Calculations on ZnSn2O5 [Cmcm, orthorhombic] with DFT-r2SCAN yield a bulk modulus of 160 GPa.

With DFT-r2SCAN, we obtain for Zr2Ni2Sn [P42/mnm] a bulk modulus of 145 GPa.

Calculations on Zr4MoPt [F-43m] with DFT-r2SCAN yield a bulk modulus of 132 GPa.

Calculations on V2CP MAX phase with DFT-r2SCAN yield a bulk modulus of 238 GPa.